Simulation summary

compound & space group & case & theory & remark & result & measured \\
\hline
cubic BN & - & - & r²SCAN+rVV10 & - & calculated density 3.51 g/cm3; signed distance to the hull of all other phases (positive above) 22 meV per atom; atomisation energy per atom 6.94 eV per atom & density 3.489 g/cm³ (zincblende, theoretical density from lattice), cohesive energy 309 kcal/mol, or 6.7 eV per atom (cubic, four-coordinate structure) \\
Sc$_2$HfPt$_3$SnSb$_2$ & I$\bar{4}$m2 & - & r²SCAN+rVV10 & - & volume per atom 21 Å^3/atom & - \\
V$_2$TeO$_7$(010) & P2$_1$2$_1$2$_1$ & - & r2SCAN meta-GGA & perhaps lowered by a distortion & surface energy 0.3 J/m^2 & - \\
WNiBe(121) & Imma & NSP calculation & r2SCAN meta-GGA & - & electron work function 4.7 eV & - \\
Li$_2$TiTaAl$_4$ & P4/mmm & face: (0 0 1) & r2SCAN meta-GGA & - & area-averaged γ of the equilibrium crystal shape (ECS) 1.36 J/m^2; surface area fraction of the dominant form on the equilibrium crystal shape 24 %; flatness of the Wulff construction 1.42; elongation of the Wulff shape 1; sphericity Ψ of the equilibrium particle shape 0.92; E$_{form}$ (5 nm NP) -0.095 eV per atom & - \\
TlPrS$_2$ & R$\bar{3}$m & - & HSE06 hybrid DFT & 4f levels left out & theoretical electronic band gap 2.1 eV & - \\
VBe$_2$C$_2$ & P$\bar{3}$m1 & - & r2SCAN meta-GGA & - & bulk modulus 238 GPa & - \\
La$_{22}$GdThO$_{32}$Cl$_8$ & P4mm & - & r2SCAN meta-GGA & - & magnetic moment 0.0 μB/atom & - \\
PaOBr3 & C2/m & (40-1) surface & r²SCAN+rVV10 & - & surface energy 0.1 J/m^2 & - \\
LuAuO$_2$ & R$\bar{3}$m & - & the study of doping limits (r²SCAN, against HSE06's band edges) & - & p-type pinning level E$_{pin}$ − E$_{VBM}$ -0.88 eV; n-type doping limit below the conduction band minimum 1.92 eV & - \\
CuInPb$_2$(001) & P4/nmm & - & r2SCAN meta-GGA & - & H adsorption energy (r2SCAN) 0.65 eV & - \\
As$_2$S$_3$(010) & P2$_1$/c & - & HSE06, as a correction to r²SCAN+rVV10 & - & HSE06 ionization potential of the most stable surface 6.13 eV; E$_{vac}$ − E$_C$ (HSE06) 3.62 eV & - \\
HgScInSnS6 & P2/c & interstitial Ag & r²SCAN+rVV10 & may include the filling of a band & Ag–host binding energy for a single guest atom 0.06 eV & - \\
LiPr$_2$TaO$_6$(11$\bar{2}$) & P2$_1$/c & - & r2SCAN meta-GGA & - & surface energy 1.1 J/m^2 & - \\
Ir$_5$Si$_4$ & P2$_1$/m & - & r2SCAN meta-GGA & - & modulus of rigidity 98 GPa; elastic modulus 259 GPa & - \\
Ta4NbC5 & I4/m & - & r2SCAN meta-GGA & - & calculated density 13.07 g/cm3; signed distance to the hull of all other phases (positive above) 7 meV per atom; atomisation energy per atom 8.31 eV per atom; DOS at E$_F$ 0.31 per eV per atom & - \\